First-principles data

At the r²SCAN level, LaZrGe (I4/mmm) shows an interband ε2 (3 eV) of 13 and an interband ε2 (5 eV) of 8.1.
At the r2SCAN+rVV10 level, K₃RaI₄ (P6₃/mmc) shows a nearest neighbours (K–I) of 3.47 Å and a nearest neighbours (Ra–I) of 3.72 Å.
According to r2SCAN+rVV10, Rb4Re6S13 (C2/c) has a mean Bader basin volume (Rb) of 28.1 Å³, a mean Bader basin volume (Re) of 13.3 Å³ and a mean Bader basin volume (S) of 27.3 Å³.
At the r2SCAN shifted to the HSE06 gap level, Cr2ZrO8 (Pmn21) shows a refractive index at 589 nm (along a) of 2.14, a refractive index at 589 nm (along b) of 2.13 and a refractive index at 589 nm (along c) of 2.13.
At the r²SCAN level, NiRh₄ZnGa₂ (P4/mmm) shows a width of hyperbolic range of 0.00 eV and a mean interband ε2 from 800 to 2500 nm of 32.
According to r²SCAN, BaZrSiO₅ (C2/c) has an electron density of states mass of 1.4 m_e, an effective density of conduction states at 300 K of 4.1e+19 per cm³, a distance to the next conduction band of 0.34 eV, a hole mass of 2.9 m_e, a hole density of states mass of 7.2 m_e and an effective density of valence states at 300 K of 4.9e+20 per cm³.
According to r²SCAN, Ba₂ZnSi₂O₇ (C2/c) has a gap slope with pressure of 64.2 meV/GPa, a calculated gap slope with log volume of -5.36 eV, a calculated least direct gap slope with log volume of -4.26 eV and a hydrostatic bulk modulus of 83.5 GPa.
At the r²SCAN level, Mg₂ZrIn₅ (I4/mmm) shows a unscreened plasma energy of free electrons of 6.35 eV, a least unscreened plasma energy over polarisations of 5.91 eV, a lowest plasmon of 11.94 eV, a plasmonic quality −ε1/ε2 at 633 nm of 0.43, a sunlight absorbed by an opaque piece of 26 % and a daylight through a 10 nm film of 15 %.
According to r²SCAN, Ca₃La₂Ir₂ (C2/m) has a nearest neighbours (La–Ir) of 2.75 Å and a nearest neighbours (Ca–Ir) of 3.07 Å.
At the r²SCAN level, Ti₃CuAl₂C (Fd-3m) shows a quadrupole coupling size (Cu) of 0.872 MHz, a highest NQR line (Cu) of 0.436 MHz, a field gradient Vzz (Al) of -0.47 ×10²¹ V/m², a field gradient's asymmetry (Al) of 0.00, a quadrupole coupling size (Al) of 1.65 MHz and a highest NQR line (Al) of 0.495 MHz.
At the r2SCAN+rVV10 level, BiSb3S6 (P21/m) shows a mean Bader basin volume (Bi) of 20.6 Å³, a mean Bader basin volume (Sb) of 23.1 Å³ and a mean Bader basin volume (S) of 26.6 Å³.
At the r²SCAN level, Y₅Rh₂Pt₂ (Cmce) shows a wavelength (dip in reflectance) of 530 nm and a reflectance (dip in reflectance) of 48 %.
According to r²SCAN, TbRu₂P₂ (I4/mmm) has a field gradient Vzz (Ru) of 0.43 ×10²¹ V/m², a field gradient's asymmetry (Ru) of 0.00, a quadrupole coupling size (Ru) of 4.73 MHz, a highest NQR line (Ru) of 1.42 MHz, a field gradient Vzz (P) of 4.10 ×10²¹ V/m² and a field gradient's asymmetry (P) of 0.00.
At the r²SCAN level, Zr₃Ru₂Ir (P4/mmm) shows a mean Bader basin volume (Zr) of 12.9 Å³, a mean Bader basin volume (Ru) of 21.6 Å³ and a mean Bader basin volume (Ir) of 23.0 Å³.
At the r²SCAN level, BaGaO(BO₃) (Pccn) shows a shear modulus of 21.3 GPa, a Young's modulus of 57.7 GPa, a Poisson ratio of 0.36, a density of 4.26 g/cm³, a hydrostatic bulk modulus of 62.3 GPa and a universal anisotropy index of 1.6.
At the r2SCAN+rVV10 level, K₃PmY₂Se₆ (C2/m) shows a volume of 29.1 Å³ per atom.
According to r²SCAN, Ca₂MgSn₉ (P4/mmm) has an energy of formation of -0.20 eV per atom.
At the r²SCAN level, Eu2Cu(SO4)2(OH)4 (P21/c) shows a nearest neighbours (H–O) of 0.97 Å, a nearest neighbours (S–O) of 1.45 Å, a nearest neighbours (Cu–O) of 1.90 Å and a nearest neighbours (Eu–O) of 2.39 Å.
According to r2SCAN+rVV10, Cd₃Bi₂Br₂ (P-1) has a calculated least direct gap with spin-orbit coupling of 0.62 eV.
According to r2SCAN+rVV10 shifted to the HSE06 gap, RbVOCl₄ (C2) has a refractive index at 589 nm (along b) of 1.90, a refractive index at 589 nm (at 31° from c) of 2.14 and a refractive index at 589 nm (at 11° from a) of 2.25.
At the r²SCAN level, Zr₆Co₂₃ (Fm-3m) shows a log moment slope with log volume of 0.97 and a hydrostatic bulk modulus of 173 GPa.
At the r2SCAN+U level, PbCrF₅ (C2/c) shows an electron density of states mass of 8.8 m_e, an effective density of conduction states at 300 K of 6.5e+20 per cm³, a distance to the next conduction band of its spin of 0.00 eV, a hole mass of 6.5 m_e, a hole density of states mass of 7.2 m_e and an effective density of valence states at 300 K of 4.8e+20 per cm³.
According to r2SCAN+rVV10, BOS (P1) has an energy of formation of -1.50 eV per atom.
At the r2SCAN+rVV10 level, LaZrSb (P4/nmm) shows a colour CIELAB (L*) of 70, a colour CIELAB (a*) of 2, a colour CIELAB (b*) of -1 and a colour CIELAB (C*) of 3.
According to r2SCAN+rVV10, C₈H₇O₂RbTe (P2₁/c) has an energy of formation of -0.26 eV per atom.
At the r²SCAN level, Sr₂CaPt₄Sn₃ (P-4m2) shows a states at the Fermi level of 0.51 per eV per atom.
At the r2SCAN+SOC level, Pd9Cu2Au (P4/mmm) shows a magnetic anisotropy constant of -0.0053 MJ/m³, a magnetic anisotropy energy of -0.0007 meV per magnetic atom and a spin magnetisation of 0.08 T.
At the r2SCAN+rVV10 level, rock-salt barium monoselenide shows a bulk modulus of 41 GPa. When it is measured, the bulk modulus is 39.6 GPa (298 K, isothermal).
According to r²SCAN, CoNi₅Ir₆ (Immm) has a plasma frequency of 5.08 eV, a rms Fermi velocity of 4.00 ×10⁵ m/s, a resistivity times mean free path of 8.33 ×10⁻¹⁶ Ω m², a lowest plasma frequency of 4.25 eV, a highest plasma frequency of 5.57 eV and a resistivity times mean free path along best axis of 7.06 ×10⁻¹⁶ Ω m².
At the r²SCAN level, Y₅Si₃ (I4/mcm) shows a mean Bader basin volume (Y) of 18.8 Å³ and a mean Bader basin volume (Si) of 33.1 Å³.
According to r2SCAN+U, AgFe₂Mo₃O₁₂ (P-1) has a distance to the next valence band of its spin of 0.08 eV.
At the r²SCAN level, CaZrIr₄Si₄ (P4/mmm) shows a colour CIELAB (L*) of 75, a colour CIELAB (a*) of -1, a colour CIELAB (b*) of 6 and a colour CIELAB (C*) of 6.